{"compound": "N_O near the a-HfO2/a-InGaZn4O7 interface", "system": "site in the amorphous InGaZn4O7 film, 6.5 Å off interface 2, bonds to 1 gallium, 1 indium and 2 zinc", "method": "TASK", "remark": "one site in one model; one charge is only metastable; the glass itself may hold the carrier; includes a wider rearrangement of the stack; not converged with the cell's size; the same calculation in HSE06 missed its lab check", "(+1/0) charge transition level above the VBM of amorphous InGaZn4O7 [eV]": -0.05}
{"compound": "V_O defect in the interface region of HfO2 on GaN(0001)", "system": "HfO2/GaN interface #2 (N-polar, (000-1)), 2.1 Å on the amorphous HfO2 side, bonded to 3 Hf", "method": "HISS", "remark": "one site in one model; the same calculation in HSE06 missed its lab check", "defect transition level (+1/0) above EV of GaN [eV]": 3.24}
{"compound": "cubic Y2O3", "space_group": "Ia-3, cubic", "system": "copper on the yttrium site, charge +1, spin 1/2, on the Y site with 6 O at a mean 2.28 Å, about C1 symmetry, nucleus: Y with 6 O at 2.20 to 2.29 Å, 2.27 Å from the atom with the most spin", "method": "r2SCAN on HSE06 geometries", "remark": "hardly checked against measurements for such a metal; the isotropic part lacks core polarization", "⁸⁹Y isotropic hyperfine coupling constant [MHz]": 8.50, "anisotropic ⁸⁹Y hyperfine parameter b (A∥ = a + 2b) [MHz]": -0.17}
{"compound": "bare, unpassivated (001) surface of the monoclinic polymorph of HfO2", "system": "surface Hf atom (bonded to 5 O, and to F of the adsorbate; 0.9 Å below the adsorbate-free surface's top heavy atom) beside intact adsorbed NF3, adsorbed at an areal density of 0.95/nm²", "method": "HSE06 ΔSCF on r2SCAN+rVV10 geometries", "remark": "its lab check passed, but had no case like this; the surface is metastable, as it has a lower form; its calibration, in a metal, may not carry over; at best metastable, as a reacted form is lower; less sure for a transition metal in a compound", "Hf 4f7/2 core ionization energy (relative to the vacuum level of the surface with no adsorbate, calibrated using one experimental peak) [eV]": 22.24}
{"compound": "bare monoclinic ZrO2(-111)", "system": "F atom (bonded to Xe) of intact adsorbed XeF2, coverage 0.75 per nm²", "method": "PBEsol ΔSCF on r2SCAN+rVV10 geometries", "remark": "not checked against measurements; at best metastable, as a reacted form is lower; less sure, as electrons probably drifted into a level that the hole pulls down", "F 1s XPS chemical shift referenced to the F atom bonded to Xe in the free XeF2 molecule [eV]": -1.17}
{"compound": "parallel-plate capacitor of wurtzite-type AlN(0001) with both Pt(111) plates grounded", "system": "8 cation planes thick, fcc Pt strained to fit the film, abrupt single-domain model, with 1/3 N removed and 1/3 O added for each outermost cation at its top interface, polarized toward the top interface", "method": "RPBE on r2SCAN+rVV10 geometries", "remark": "not checked against measurements; an electrode reconstructed; an electrode reconstructed in the reference capacitor; includes any change in the interface's reconstruction", "energy of replacing N at the stoichiometric interface, relative to N2 and O2 at 0 K, uncorrected [eV per N replaced]": -3.11}
{"compound": "argutite (GeO2)", "system": "nickel on the germanium site, chemical potentials referenced to the elemental phases", "method": "rev-vdW-DF2 with HSE06 band edges", "remark": "not checked against measurements", "defect formation enthalpy with the Fermi energy at midgap [eV]": 3.11, "favoured charge state with the Fermi energy at the middle of the band gap [e]": 0.00}
{"compound": "the reaction H2O* → OH* + H* on Mo(321) precovered with 7.2 Br per nm²", "system": "1.11 nm² cell", "method": "RPBE//rev-vdW-DF2", "forward barrier Ea,fwd, referenced to the adsorbed reactant [eV]": 0.65, "reverse activation barrier from the separately adsorbed products [eV]": 1.66, "TS energy shift, covered minus clean surface, gas-referenced [eV]": 0.46}